Simulation summary

Compound & Symmetry & Case & Functional & Remark & Result \\
\hline
Bi$_2$Ge$_2$S$_7$ & C2/m & - & PBEsol & - & mean electron effective mass 0.30 m_e \\
C$_{22}$H$_{12}$N$_2$O$_2$S & P-1 & at 4 GPa & optB88-vdW & doubtful & mean electron effective mass 4.02 m_e \\
BiSF & Pnma & - & DD-RSH-CAM & - & calculated smallest direct gap 2.876 eV \\
CuRh2Te4 & Fd-3m & - & r2SCAN & - & density 7.732 g/cm³; mean distance to the nearest neighbour 2.595 Å; lattice constant a 11.02 Å; mean distance from the Te site to its 4 nearest neighbours 2.633 Å \\
Ag4Sn & C2/m & +3.6% biaxial strain in the (100) plane & GAM & - & density of states within about 0.2 eV of the Fermi level 0.286 states/eV per atom \\
Al$_2$La$_6$O & Fm-3m & - & MACE-MPA-0 (machine-learned potential) & - & formation energy -0.77 eV/atom \\
V$_2$TaC$_2$ & P6$_3$/mmc & - & LDA & - & density of states within about 0.2 eV of the Fermi level 0.775 states/eV per atom \\
Zr2WRu3Si3 & Amm2 & +3% biaxial strain in the (001) plane & r2SCAN & - & density of states within about 0.2 eV of the Fermi level 0.589 states/eV per atom; energy relative to the unstrained cell 27.84 meV/atom; mean in-plane stress, positive in tension 9.105 GPa \\